Q: What does LAK on r2SCAN geometries give for an O atom (bonded to 1 In and 2 Ga; 3.92 Å from the defect) at interstitial H (charge -1; as a hydroxyl; nearest metals Ga at 2.6 Å, Ga at 2.6 Å, Ga at 2.7 Å, Ga at 2.8 Å and Ga at 3.0 Å) in amorphous In-Ga oxide (In:Ga = 1:5) (remark: such values missed their lab check; a learned potential made the glass; metals trap two of the electrons, and in HSE06 such forms are almost never as stable as charge +1; includes a lasting rearrangement of the glass)?
A: The ¹⁷O quadrupole coupling constant (C_Q) is 4.60 MHz.

Task: estimate the result of a mean-field microkinetic model on r2SCAN+rVV10//rev-vdW-DF2 (worse than guessing on published processes) for Rh thermal ALD on Rh(211) (precursor: RhCp(1,3-butadiene), first reactant: O3, second reactant: H2) (doses: 10 Pa for 2 s then 100 Pa for 10 s then 100 Pa for 10 s, with 5 s purges) (remark: this model missed its lab check; every site acts as a step edge in the model; the precursor already loosens a ligand as it lands; the model has no sink for the precursor's carbon, so any that stays limits growth; saturation is unsure, as dense layers rebuild the surface; the slab's lower magnetic state isn't used; no growth of Rh; that may be false, as this functional puts deposition too far uphill).
Answer: net Rh loading per cycle at T = 100 °C 0.00 atoms/nm²

Q: What does r2SCAN meta-GGA give for a Ga dangling bond (backed by two As and one O) near the interface of Al2O3 on cation-terminated In0.5Ga0.5As(001) (0.5 Å into the In0.5Ga0.5As from interface 1, the upper cation-terminated (001) face of In0.5Ga0.5As against Al2O3, total charge 0, reaction: among the atoms of Ga-H + HCl, a step that breaks Cl-H and forms In-Cl, Al-O and H-H) (remark: one path at one site in one model; a more direct path may be much lower; the H2 is bound to the site; the products have a lower arrangement; not checked against measurements)?
A: The backward barrier is 0.06 eV.

Q: What does LAK with a full core hole on r2SCAN geometries give for an O atom (neighbours Ga at 1.80 Å (which has 4 O), In at 2.17 Å (5 O), In at 2.29 Å (5 O)) in amorphous InGaZnO4 of low density (4.75 g/cm³) (defect-free, quenched sample 6, 1 eV broadening, energy scale calibrated to ZnO's measured peak) (remark: such values missed their lab check; a learned potential made the glass)?
A: The O K-edge XANES onset energy at σ = 0.25 Mb is 531.03 eV, the O K-edge XAS centroid (528–548 eV) is 538.37 eV, the position of the 1st of 4 absorption peaks at the O K edge is 532.6 eV, the O K-edge absorption peak energy (2nd of 4 peaks) is 535.2 eV, the E_peak (O K-edge absorption, peak 3 of 4) is 538.6 eV and the O K-edge XANES peak energy (peak 4 of 4) is 543.7 eV.

Q: What does RPBE//r2SCAN+rVV10 give for the etch step (*O)SiF3 + HF(g) + NH3(g) → *OH + NH3(g) + SiF4(g) (HF breaking the last Si-O back bond, with NH3 as the proton's relay) on α-cristobalite SiO2(101) at a single-silanol coverage of 4.9 groups/nm² (1.63 nm² cell) (remark: r2SCAN+rVV10 missed its lab check on barriers; a barrierless path may exist; a higher saddle may lie on the way; a lower path may exist; the saddle covers only a later part of the step)?
A: The E(TS) − E(separated reactants) is -0.42 eV.

Task: estimate the harmonic transition-state theory on rev-vdW-DF2 result for the reaction Ru(tmm)(CO)3* → Ru(CO)3* + tmm* on Al-terminated RuAl(100) precovered with 6.2 CH3 per nm² (1.61 nm² cell, tmm: trimethylenemethane) (remark: this method missed its lab check on clean surfaces' barriers; a lower path may have been missed; DFT didn't follow the whole path; the saddle is mainly another motion than the bond's breaking; may be too fast, as any rise to the separated fragments isn't counted).
Answer: lg(k_fwd/s⁻¹) at 200 °C -3.7, lg(k_fwd/s⁻¹) at 300 °C -1.1, lg(k_fwd/s⁻¹) at 400 °C 0.8 and log10 of the reactive sticking coefficient at 300 °C, neglecting site blocking by the layer -13.9

Q: What does HSE06 on r2SCAN geometries give for K interstitial at the perfect screw dislocation in Si (Fd-3m) (Burgers vector 1/2⟨110⟩, line along ⟨110⟩, core structure: glide set, reconstructed with a double period, one defect per 15.4 Å of line) (remark: not checked against measurements)?
A: The equilibrium charge state q at the dislocation core for EF = E_VBM + Eg/2 is 1 e, the lowest-formation-energy charge state in the bulk crystal, EF at midgap is 1 e and the bulk defect level (+1/-1) above Ev is 0.87 eV.

Q: What does HISS give for substitutional Au on the Mg site in MgO (Fm-3m) (net spin 1 μB at charge +2 and 2 μB at charge +1) (remark: the spin is unsure)?
A: The offset ΔQ of the potential energy curve minima for charge states +2 and +1 is 1.57 amu^½ Å and the largest atom displacement on changing charge state, +2/+1 is 0.16 Å.

Q: What does optB88-vdW on rev-vdW-DF2 geometries give for an ordered monolayer of the carboxylic acid C13H10O2 (R-COOH → RCOO* + ½ H2, R = biphenyl-4-yl) on bare Ir(111) substrate (remark: not checked against measurements; a thicker slab probably binds a little more strongly; a small difference, which magnifies errors)?
A: The reaction energy ΔEr per molecule inserted into the monolayer (from 3.93 to 4.49 molecules/nm², negative if downhill) is -2.0 eV and the reaction energy ΔEr per molecule inserted into the monolayer (from 4.49 to 5.24 molecules/nm², negative if downhill) is -1.3 eV.

Task: estimate the HISS result for S on O's site in HfZrO4 (Pc) (on the O site with 2 Hf + 2 Zr neighbours at a mean 2.19 Å, net spin 1 μB at charge +5 and 0 μB at charge +4, in a metastable form at charge +4) (remark: it has rearranged away from the named sites; one charge is never the lowest (negative U); an unsure charge correction; a lower structure may be missing; this method missed its lab check).
Answer: (+5/+4) thermodynamic transition level above the valence band edge 1.48 eV and (+5/+4) thermodynamic transition level below the conduction band edge 5.01 eV

Q: What does HISS give for an O vacancy near the interface of Al2O3 on In-terminated InP(001) (3.5 Å into the amorphous Al2O3 from interface 1, the upper cation-terminated (001) face of InP against Al2O3, at a site bonded to 3 Al, Fermi level at the VBM of InP, against O2 molecules) (remark: one site in one model; not checked against measurements)?
A: The ΔEf, charge state +1 is 6.09 eV and the ΔEf, charge state 0 is 7.17 eV.

Q: What does HSE06 hybrid DFT give for substitutional Al on the Zn site complexed with substitutional Ag on the Zn site in wurtzite ZnO (P6_3mc) (charge +1, spin 1/2, about C1 symmetry, nucleus: O with 3 Zn at 1.94 to 1.99 Å and 1 Ag at 2.13 Å, 2.13 Å from the atom with the most spin)?
A: The isotropic hyperfine parameter a for ¹⁷O is -13.5 MHz, the ¹⁷O dipolar hyperfine coupling T (A∥ = a_iso + 2T) is -16.8 MHz, the CQ(¹⁷O) is -1.34 MHz, the ηQ is 0.38, the site spin magnetisation (Voronoi-cell integration) is 0.097 electrons and the local s-channel spin population (PAW-sphere projection) is 0.002 electrons.